Computed values

splitting of surface-bound HCOOH into surface-bound HCOO and one hydrogen adatom on ruthenium (0001) precovered with methylcyclopentadienyl at an areal density of 1.9 nm⁻², 1.59 nm² cell; optB88-vdW//rev-vdW-DF2 (remark: the same calculation in rev-vdW-DF2 missed its lab check on clean surfaces' barriers); activation barrier from the adsorbed reactant: 0.23 eV; reverse activation barrier from the separately adsorbed products: 1.60 eV
reaction MoO2(acac)2* → MoO2(acac)* + acac* on Mo(110) precovered with 9.1 CO per nm², 1.75 nm² cell, acac: acetylacetonate; optB88-vdW//rev-vdW-DF2 (remark: the same calculation in rev-vdW-DF2 missed its lab check on clean surfaces' barriers; DFT didn't follow the whole path); activation barrier from the adsorbed reactant: 1.47 eV; energy of the transition state relative to the gas-phase reactant: -2.47 eV; energy of the transition state less that on the clean surface, both relative to the gas: 3.44 eV
the reaction Ru(chd)(CO)3* → Ru(cyclo[CH2CHCHCHCHCH])(CO)3* + H* on Al-terminated RuAl(100) precovered with 1.2 chd per nm², 1.61 nm² cell, chd: 1,3-cyclohexadiene; r2SCAN+rVV10//rev-vdW-DF2 (remark: the same calculation in rev-vdW-DF2 missed its lab check on clean surfaces' barriers); activation barrier from the adsorbed reactant: 1.42 eV
reaction Hf(NH2)Cp2Cl2* → Hf(NH2)Cp2Cl* + Cl* on Hf/N-terminated HfN(100); rev-vdW-DF2 (remark: this method missed its lab check; an adsorbate's ring lies on the surface, and has nearly left its metal); activation barrier from the adsorbed reactant: 0.49 eV
ligand-dissociation step Ir(acac)(CO)₂* → Ir(acac)(CO)* + CO* over Ir(100), acac: acetylacetonate; optB88-vdW//rev-vdW-DF2 (remark: the same calculation in rev-vdW-DF2 missed its lab check; the barrier may be too low, as DFT didn't follow the whole path; it probably has a faster way to split; the top lies below the separated reactants or products); activation barrier from the adsorbed reactant: -0.04 eV; energy of the transition state relative to the gas-phase reactant: -3.41 eV
SiH₂CH₃* → CH₃* + SiH₂* on Pt(111); optB88-vdW//rev-vdW-DF2 (remark: the same calculation in rev-vdW-DF2 missed its lab check; the path may rise further; only an estimate, as no saddle converged; further bonds break past the saddle); activation barrier from the adsorbed reactant: 0.02 eV
surface reaction Si(CH₃)₃(OC(CH₃)(CHC(CH₃)(O)))(ads) → Si(CH₃)₂(OC(CH₃)(CHC(CH₃)(O)))(ads) + CH₃(ads) on Cu(111); r2SCAN+rVV10//rev-vdW-DF2 (remark: the same calculation in rev-vdW-DF2 missed its lab check); activation barrier from the adsorbed reactant: 1.75 eV; energy of the transition state relative to the gas-phase reactant: 0.38 eV
bond scission of adsorbed CH₃CCH that gives CH₃CC* and H* on tungsten (110); RPBE//rev-vdW-DF2; activation barrier from the adsorbed reactant: 1.15 eV; energy of the transition state relative to the gas-phase reactant: -2.37 eV